MgPt4Ga2Al in R-3m, rhombohedral / r²SCAN / DOS(E_F) 0.22 per eV per atom
TiV4W3 in P4/mmm, tetragonal / r²SCAN / DOS(E_F) 1.00 per eV per atom
Zr2Co3Ga4 in Fmmm, orthorhombic / r²SCAN / DOS(E_F) 0.59 per eV per atom
ordered BaGe1.5Si0.5 in Fmmm, orthorhombic / r²SCAN / DOS(E_F) 0.37 per eV per atom
MgGa2As2 in P2/m, monoclinic / r²SCAN / DOS(E_F) 0.048 per eV per atom
TiPd15Sn4 in P4/mmm, tetragonal / r²SCAN / DOS(E_F) 0.20 per eV per atom
HfAgAu2 in Fm-3m, cubic / r²SCAN / DOS(E_F) 0.52 per eV per atom
Ta5Ga2Sn in Fmmm / r²SCAN / DOS(E_F) 0.61 per eV per atom
Ta2AlC in R3m, rhombohedral / r²SCAN / DOS(E_F) 0.31 per eV per atom
palladium silicide in Pnma, orthorhombic / r²SCAN / DOS(E_F) 0.19 per eV per atom
PdAu2Zn6 in Immm, orthorhombic / r²SCAN / DOS(E_F) 0.30 per eV per atom
CaMo6S8 in R-3, rhombohedral / r²SCAN / DOS(E_F) 0.68 per eV per atom
LaAuSn2 in Immm, orthorhombic / r²SCAN / DOS(E_F) 0.37 per eV per atom
CeYGa3 in Cmcm, orthorhombic / r²SCAN / DOS(E_F) 0.56 per eV per atom
MgGa in I4_1/a, tetragonal / r²SCAN / DOS(E_F) 0.31 per eV per atom
Ba3AmTa2O9 in P-3m1, trigonal / r²SCAN / DOS(E_F) 0.22 per eV per atom
La2NiSi3 in P6/mmm, hexagonal / r²SCAN / DOS(E_F) 0.55 per eV per atom
Sn3SbSe2 in Pnma, orthorhombic / r2SCAN+rVV10 / DOS(E_F) 0.35 per eV per atom
La2PtAu3Sn4 in P-4m2, tetragonal / r²SCAN / DOS(E_F) 0.46 per eV per atom
EuPb3 in Pm-3m, cubic / r²SCAN / DOS(E_F) 0.27 per eV per atom
Zr4Ti2In3C3 in C2/c, monoclinic / r²SCAN / DOS(E_F) 0.27 per eV per atom
ScHf2Ni4Ge4 in Immm, orthorhombic / r²SCAN / DOS(E_F) 0.54 per eV per atom
Nb5Pd2 in I4/mmm, tetragonal / r²SCAN / DOS(E_F) 0.88 per eV per atom
Pd8Cu2Sn in C2/m, monoclinic / r²SCAN / DOS(E_F) 0.61 per eV per atom
CrMn6Co5 in Cmmm, orthorhombic / r²SCAN / DOS(E_F) 0.61 per eV per atom
VCr2 in I4/mmm, tetragonal / r²SCAN / DOS(E_F) 0.65 per eV per atom
CaSc4Cu5 in P4/mmm, tetragonal / r²SCAN / DOS(E_F) 0.60 per eV per atom
La8Bi4AsTe3 in R-3m, rhombohedral / r2SCAN+rVV10 / DOS(E_F) 0.43 per eV per atom
Ni7SbAs2 in I4/mmm / r²SCAN / DOS(E_F) 0.66 per eV per atom
Mg3RhAg2 in P-3m1 / r²SCAN / DOS(E_F) 0.29 per eV per atom
MoMnFe4 in F-43m / r²SCAN / DOS(E_F) 0.67 per eV per atom
Ca2Mn2Si2C in I4/mmm, tetragonal / r2SCAN+rVV10 / DOS(E_F) 0.33 per eV per atom